Simulation summary

[PBEsol] Co₂AlCu (space group No. 99): orbital magnetic moment of the most magnetic element = 0.053 Bohr magnetons, arithmetic mean of the Voigt and Reuss shear moduli = 74.90 GPa, Young's modulus E in the Hill approximation = 197.2 GPa, elastic stiffness constant C11 = 265.2 GPa, elastic stiffness constant C12 = 113.8 GPa, elastic stiffness constant C13 = 167.1 GPa
[PBEsol] ZnMnF₆ (space group No. 149) (remark: doubtful: the differences between the cells may be largely numerical noise or rounding): orbital magnetic moment of the most magnetic element = -0.025 Bohr magnetons